- Br2 Cl2 K2 Mg1 in #139: PET-OMat-S (machine-learned potential) ΔEf -1.94 eV/atom
- Br3 Co1 H4 N1 in #173: GGA-PBEsol ΔEf -0.57 eV/atom
- FeTi2Si2 in Immm: GGA-PBEsol ΔEf -0.77 eV/atom
- Hg1 Pb4 S5 in #166: r²SCAN ΔEf -0.54 eV/atom
- Ag5 Pd1 Sn2 in #160: PET-OMat-S (machine-learned potential) ΔEf -0.09 eV/atom
- Ca2 Sb2 Zn1 in #12: rVV10 (remark: doubtful: it includes the strain energy of another functional's geometry) ΔEf -0.68 eV/atom
- Ni3Cu2Ga in Cmmm: LDA (remark: doubtful: it includes the strain energy of another functional's geometry) ΔEf -0.15 eV/atom
- Cu1 S3 Ti1 in #11: MS0 (remark: doubtful: it includes the strain energy of another functional's geometry) ΔEf -0.70 eV/atom
- Ag2 F5 O1 Sb1 in #44: GGA-PBEsol ΔEf -1.54 eV/atom
- Mo5 Nb1 Ta1 Ti1 in #107: GGA-PBEsol ΔEf -0.13 eV/atom
- Al1 Cu1 Ru2 in #123: rSCAN (remark: doubtful: it includes the strain energy of another functional's geometry) ΔEf -0.14 eV/atom
- TaPtSi in P-62m: vdW-DF-cx (remark: doubtful: it includes the strain energy of another functional's geometry) ΔEf -0.67 eV/atom